With AFQMC, we obtain for NaLiZnTe2 (P3m1, No. 156) a cohesive energy of 2.651 eV/atom.
Calculations on AlSb with AFQMC yield a cohesive energy of 3.483 eV/atom. Experiment gives AlSb (F-43m) a cohesive energy of 694 kJ/mol (zincblende, 298 K, atomization enthalpy from thermochemical data).
Calculations on CuAgAl2O4 (P2/m, No. 10) with AFQMC yield a cohesive energy of 5.314 eV/atom.
With AFQMC, we obtain for Ba2SI2 (C2/m) a cohesive energy of 4.068 eV/atom.
With AFQMC, we obtain for AlSiO3 (P-31m, No. 162) a cohesive energy of 6.313 eV/atom.
With AFQMC, we obtain for rock-salt CaO (Fm-3m) a cohesive energy of 5.511 eV/atom. In the lab, it shows a cohesive energy of 1061 kJ/mol.
Calculations on AlGaS2F2 (Pm, No. 6) with AFQMC yield a cohesive energy of 4.307 eV/atom.
With AFQMC, we obtain for BaSrSbCl (R3m, No. 160) a cohesive energy of 3.748 eV/atom.